Simulation summary

Compound; Symmetry; Functional; Remark; Formation energy referenced to the Imm2 phases of MgCd₄Te₅ and MgCd₄S₅ [meV/atom]
MgCd₄TeS₄; No. 44; r2SCAN+D3(BJ); doubtful: it includes the strain energy of another functional's geometry; 36.45